Calculated properties

formula & symmetry & method & volume [Å³ per atom] \\
\hline
tetragonal MnFe$_3$N & P4/mmm, tetragonal & MACE-MPA-0 (machine-learned potential) & 11 \\
monoclinic Mn$_2$P$_2$S$_3$Se$_3$ & Cm, monoclinic & DFT-LDA & 20 \\
L12 Au$_3$Ag & Pm$\bar{3}$m, cubic & DFT-LDA & 17 \\
monoclinic ordered Ge$_{0.2}$Si$_{0.8}$ & C2, monoclinic & DFT (PBE) & 21 \\